DFT results

Compound; Symmetry; Case; Theory; Remark; Result; experimental value
Hf₂ZrCN₂(010); #44; t_film = 6.9 Å; WC; -; work function Φ 2.5 eV; -
SnSi₂Ge₃; #119; Sn_Ge⁰ center (next to 2 Si and 2 Sn), simulation box of 30 atoms; HSE06@PBE; -; "computed largest gap near E_F 0.664 eV; computed HOMO-LUMO gap 0.664 eV"; -
orthorhombic PtSi; Pnma; (100) surface, 8.5 Å film; DFT (PBE); -; "nearest-neighbor distance averaged over all atoms 2.406 angstrom; film thickness measured between the outermost atomic centers 7.465 angstrom; closest atom–atom distance 2.368 angstrom"; -
PtSeS; #14; -; DFT (PBEsol); -; formation energy from the elements -0.3 eV per atom; -
ScAlO3; R3c; Mg substituting for Al, 1 in 8; DFT (PBEsol); -; "computed largest gap near E_F 4.729 eV; computed HOMO-LUMO gap 0.000 eV"; -
Sb₄S₃Te₃; #2; Sᵢ⁰ center, 30-atom cell, chemical potentials of the pure elements; r2SCAN+rVV10; doubtful: it includes the strain energy of another functional's geometry; E_f 2.2 eV; -
GeSb2Se2Te2; R3m; S substituting for Se (6-fold site), 1 in 8; r2SCAN+rVV10; doubtful; lattice parameter c 40.47 angstrom; -
TaAsP(100); #12; t_film = 4.0 Å; DFT (PBE); -; surface energy per unit area 1.1 J/m²; -
SnPS3; R-3; sheet, 1 layer; HSE06@PBE; -; electron affinity (EA) 3.8 eV; -
CoAgAl₂ intermetallic; #123; -; DFT-LDA; -; magnetic moment per atom 0.1 μ_B/atom; -
double perovskite Ba₂ScNbO₆; -; Ti_Nb center, dopant: Ti, 14.3%; DFT (PBEsol); -; "lattice parameter along the a axis 8.178 angstrom; average distance from the impurity site to the 6 nearest atoms 1.981 angstrom; volumetric strain based on volume per atom -0.322 %"; -
GeSiO4; I41md; (110) surface, 8.6 Å film; DFT (PBEsol); -; surface energy per unit area 1.1 J/m²; -
Cs₂AgInBr₃Cl₃; #42; -; DFT (PBE); doubtful: it includes the strain energy of another functional's geometry; alloy formation enthalpy from the Fm-3m parent compounds Cs₂AgInCl₆ and Cs₂AgInBr₆ 4.927 meV atom⁻¹; -
stannic sulfide; -; V_S⁰ center in a sheet, 36-atom simulation cell, Sn-rich chemical potentials; DFT (PBEsol); -; E_f 1.1 eV; -
GeCrTe3; -; sheet; RPBE; -; VBM depth below vacuum 4.5 eV; -
lanthanum hexaboride; #221; -; RPBE; doubtful; average DOS within approximately ±0.4 eV of the Fermi level 0.132 states/eV per atom; -
Y₆InAlN₈ (yttrium indium aluminum nitride); #12; V_Y⁰ center (site 3 of 3), simulation box of 32 atoms; r2SCAN meta-GGA; doubtful: the moment doesn't fit the electron count, so bands are partly filled on this k-mesh; "net spin magnetic moment per cell 2.863 μB; highest spin magnetic moment among all atomic sites 0.320 μB"; -
CoAl₇ intermetallic; #12; (010) slab, t_film = 7.1 Å; PW91; doubtful: it includes the strain energy of another functional's geometry; surface energy per unit area 1.1 J/m²; -
NbMoAs₂ (niobium molybdenum arsenide); #44; -; DFT (PBE); -; "average DOS within approximately ±0.2 eV of the Fermi level 0.489 states/eV per atom; average Fermi velocity 4.188 10⁵ m/s"; -
Ba₂SrPbTi₄O₁₂; #8; -; DFT (PBEsol); -; formation energy from the elements -3.0 eV per atom; -
Ta₃S₄ (tantalum sulfide); #12; -; DFT-LDA; -; computed band gap 0.0 eV; -
Cr₂AlAs (chromium aluminum arsenide); #4; (100) slab, t_film = 4.7 Å; DFT (PBEsol); doubtful; "average DOS within approximately ±0.2 eV of the Fermi level 0.623 states/eV per atom; highest spin magnetic moment among all atomic sites 0.000 μB"; -
thallium bismuth disulfide(11-20); #166; t_film = 8.2 Å; PBE0@PBE; -; computed minimum direct energy gap 2.760 eV; bulk TlBiS2 (R-3m): band gap 0.4 eV
PtNi2; Immm; (100) surface, 5.3 Å film; DFT (PBEsol); doubtful: it includes the strain energy of another functional's geometry; surface energy per unit area 2.5 J/m²; -